Computed values

1. orthorhombic BaCaHgF$_{6}$ in Imm2: SevenNet-l3i5 (machine-learned potential) ΔE$_{f}$ -3.1 eV atom⁻¹
2. orthorhombic Au$_{2}$Zn in Cmc2$_{1}$: DFT-r2SCAN ΔE$_{f}$ -0.1 eV atom⁻¹
3. In2Sb2SeSTe4 in Cm: PET-MAD-S 1.6+D3(BJ) (machine-learned potential) ΔE$_{f}$ -0.4 eV atom⁻¹
4. In4NP2Sb in P-4m2: DFT-HSE06 ΔE$_{f}$ 0.0 eV atom⁻¹